aluminum sulfide in Cc
functional: PBE
computed width of the largest electronic gap close to EF: 2.811 eV
computed electronic gap between occupied and empty levels: 2.811 eV
observed: Al2S3 (wurtzite): band gap 4.1 eV (298 K)

SiGeO₄ (100) in P2₁, 4.4 Å film
functional: LDA
ionisation energy: 8.7 eV